First-principles data

| formula | symmetry | system | method | remark | result |
|---|---|---|---|---|---|
| TaRuPb2O6 | No. 123 | (110) in-plane biaxial strain of +2% | OFR2 | - | density of states N(E) averaged over approximately E_F ± 0.2 eV 0.245 states/eV per atom; electron spin polarization in an energy window around E_F -72.13 %; maximum local spin moment 0.752 Bohr magnetons |
| Ba2CdSeO6 | Fm-3m | on the lattice of Ba2MgSeO6 | QSGW | - | calculated VBM–CBM gap 3.39 eV |
| Bi4Cu2Mg2Ba3 | No. 164 | (0001) in-plane biaxial strain of +2% | PBEsol | - | total energy per atom referenced to zero strain 6.424 meV per atom; average in-plane stress (σ_xx + σ_yy)/2 (tensile > 0) 1.662 GPa |
| CdHgSeTe | No. 115 | - | PBEsol | - | heat of formation -0.31 eV/atom |
| BiAg4Ca2Ba2Sb3 | No. 8 | - | PET-MAD-S 1.6 (machine-learned potential) | - | lowest Γ-point phonon frequency excluding acoustic modes (imaginary reported as negative) 35.66 1/cm |
| GaLiY | No. 12 | - | PBEsol | doubtful: two programs disagree under PBEsol | cell volume per atom 20.1 Å3/atom |
| In2PtGeO6 | No. 146 | +2.4% [0001] uniaxial strain | LDA | - | total energy per atom referenced to zero strain 2.201 meV per atom; uniaxial stress σ (positive in tension) 2.575 GPa |
| Al5Cu3Ru | No. 119 | -2.4% [100] uniaxial strain | r2SCAN | - | cell volume per atom 15.3 Å3/atom |
| AgPdBr6 | No. 12 | (001) in-plane biaxial strain of +1% | PBEsol+DMFT | - | maximum long-time d-shell magnetic moment in the paramagnetic phase 0.000 Bohr magnetons; maximum equal-time d-shell moment 0.990 Bohr magnetons; quasiparticle mass renormalization 1.003 |
| Li2HgGeS2Se2 | Fmm2 | +2% biaxial strain in the (001) plane, other dimensions held | WC | - | electron band mass 0.16 mₑ |
| Pb2Pt5Sc | No. 139 | - | PET-OMAD-S (machine-learned potential) | - | Hill shear modulus 32.67 GPa; VRH-averaged elastic modulus E 84.12 GPa; single-crystal elastic constant C11 157.0 GPa; single-crystal elastic constant C12 88.35 GPa; single-crystal elastic constant C13 40.01 GPa; single-crystal elastic constant C33 55.88 GPa |
| CaBaAsH | No. 186 | using the BaCaPH cell parameters | r2SCAN | - | Hill shear modulus 17.60 GPa; VRH-averaged elastic modulus E 46.03 GPa; single-crystal elastic constant C11 72.11 GPa; single-crystal elastic constant C12 33.48 GPa; single-crystal elastic constant C13 32.48 GPa |